Cs2ZrO3 (cesium metazirconate) (Cmcm, #63), titanium incorporated on the zirconium sublattice, 1 of 6 replaced / r2SCAN meta-GGA / energy of substitution: 0.48 eV
CoAuCu4Sn6 (P-3m1) / MACE-MPA-0 (machine-learned potential) / elastic tensor component C44: 33.62 GPa / ν (Hill average): 0.344 / polycrystalline longitudinal elastic wave velocity v_l: 3.619 km s⁻¹ / v_t (polycrystal): 1.764 km s⁻¹ / θ_D from the mean sound velocity: 218.6 K
PdTeO3 (P21/m, #11), nanosheet, thickness of 2 layers / r2SCAN meta-GGA / E_vac − E_VBM: 4.67 eV
Ir8Pt (I4/mmm) / MS-B86bl / electronic DOS in a window of about ±0.2 eV centered on the Fermi energy: 1.001 states/eV per atom
Ba2AgZn3In4 (P-4m2, #115), neutral barium-on-indium antisite defect (site 2 of 3), calculated in a cell of 30 atoms / DFT (PBEsol) / electronic DOS in a window of about ±0.4 eV centered on the Fermi energy: 0.541 states/eV per atom
Ta6WC7(100) (C2/m, #12), film thickness 9.8 Å / HSE06 hybrid DFT / E_vac − E_F: 3.74 eV
MgYAlGe2 (P3m1, #156) / DFT (PBEsol) / electronic DOS in a window of about ±0.2 eV centered on the Fermi energy: 0.175 states/eV per atom
RbAgBr3 (I4/m, #87), neutral oxygen interstitial, calculated in a cell of 30 atoms / mTASK / electronic DOS in a window of about ±0.4 eV centered on the Fermi energy: 0.223 states/eV per atom
Sr8RhAu2(110) (C2/m, #12), film thickness 7.6 Å / HSE06 hybrid DFT / calculated bandgap: 0.00 eV
Ba8Bi5Se (I-4, #82), neutral bismuth monovacancy (site 2 of 2), calculated in a cell of 28 atoms / DFT-LDA / electronic DOS in a window of about ±0.4 eV centered on the Fermi energy: 0.149 states/eV per atom
MgZn2Al2 (I4/mmm, #139) / DFT (PBEsol) / bulk modulus B: 71 GPa
Ti3Ni2Si4 (C2/m, #12), cobalt incorporated on the nickel sublattice, 1 of 8 replaced / PET-OMat-S (machine-learned potential) / energy of substitution: 0.06 eV